Calculated properties

- germanium/In<sub>0.3125</sub>Ga<sub>0.6875</sub>As<sub>0.625</sub>P<sub>0.375</sub>, strained to GaAs (110): HSE06 + spin-orbit coupling valence band offset of Ge with respect to In<sub>0.3125</sub>Ga<sub>0.6875</sub>As<sub>0.625</sub>P<sub>0.375</sub> 0.622 eV, calculated E<sub>g</sub>(Ge) 0.711 eV, calculated E<sub>g</sub>(In<sub>0.3125</sub>Ga<sub>0.6875</sub>As<sub>0.625</sub>P<sub>0.375</sub>) 1.34 eV
- PbTiO3/CaHf0.5Sn0.5O3 on NdScO3(001): a dielectric-dependent hybrid + spin-orbit coupling valence band offset of PbTiO<sub>3</sub> with respect to CaHf<sub>0.5</sub>Sn<sub>0.5</sub>O<sub>3</sub> 1.76 eV, calculated E<sub>g</sub>(PbTiO<sub>3</sub>) 2.33 eV, calculated E<sub>g</sub>(CaHf<sub>0.5</sub>Sn<sub>0.5</sub>O<sub>3</sub>) 6.69 eV
- ZnO/Mg0.375Zn0.625O on ZnO(10−10): HSE06 + spin-orbit coupling (remark: this method failed a lab check: barrier for holes) valence band offset of ZnO with respect to Mg<sub>0.375</sub>Zn<sub>0.625</sub>O 0.351 eV
- β-Al<sub>0.5</sub>In<sub>0.25</sub>Ga<sub>1.25</sub>O<sub>3</sub>/β-Ga<sub>0.5</sub>Al<sub>1.5</sub>O<sub>3</sub>, strained to β-Al<sub>0.75</sub>Ga<sub>1.25</sub>O<sub>3</sub> (001): a dielectric-dependent hybrid + spin-orbit coupling (remark: this method failed a lab check: barrier for holes) valence band offset of β-Al0.5In0.25Ga1.25O3 with respect to β-Ga0.5Al1.5O3 0.416 eV